KAu₄In₆ [No. 187]
functional: WC
electronic density of states near the Fermi level (within about 0.4 eV): 0.337 states/eV per atom

CaF2-type cobalt disilicide, aluminum replacing silicon (AlSi), 1/16 substitution
functional: optB88-vdW
electronic density of states near the Fermi level (within about 0.4 eV): 0.388 states/eV per atom

LaRu₃B₂ [No. 191]
functional: GGA-PBE
electronic density of states near the Fermi level (within about 0.4 eV): 0.731 states/eV per atom

Ti₅SnN₆ [No. 12], lead replacing titanium (PbTi) (site 1 of 3), 1/10 substitution
functional: r2SCAN+SOC
electronic density of states near the Fermi level (within about 0.4 eV): 0.363 states/eV per atom

WZrSeTe3 [P3m1]
functional: optB88-vdW
electronic density of states near the Fermi level (within about 0.4 eV): 0.434 states/eV per atom

Fe₃Pt₂Ni₃ [No. 115], gallium replacing iron (GaFe) (next to 4 Fe, 4 Ni and 4 Pt), 16.7% Ga-doped
functional: GGA-PBE
electronic density of states near the Fermi level (within about 0.4 eV): 0.908 states/eV per atom
spin polarization near E_F: -51.06 %
total magnetic moment per cell: 19.52 Bohr magnetons
max. atomic spin moment m_s: 2.925 Bohr magnetons

IrSe2 [C2/m]
functional: LDA (VWN)
electronic density of states near the Fermi level (within about 0.4 eV): 0.290 states/eV per atom

TiMo₃N₂ [No. 44]
functional: WC
electronic density of states near the Fermi level (within about 0.4 eV): 0.472 states/eV per atom

beta-AuSe [C2/m]
functional: PBE+D3
electronic density of states near the Fermi level (within about 0.4 eV): 0.187 states/eV per atom

NbWCN [No. 25], bismuth replacing tungsten (BiW), 25% Bi-doped
functional: SCAN
electronic density of states near the Fermi level (within about 0.4 eV): 0.248 states/eV per atom

tetrairon mononitride [No. 221], oxygen replacing nitrogen (ON), 25% O-doped
functional: PBE+U
electronic density of states near the Fermi level (within about 0.4 eV): 0.463 states/eV per atom
spin polarization near E_F: -68.44 %
total magnetic moment per cell: 44.8 Bohr magnetons
max. atomic spin moment m_s: 3.152 Bohr magnetons

TaMoS2Se2 [P3m1]
functional: rev-vdW-DF2
remark: doubtful
electronic density of states near the Fermi level (within about 0.4 eV): 0.352 states/eV per atom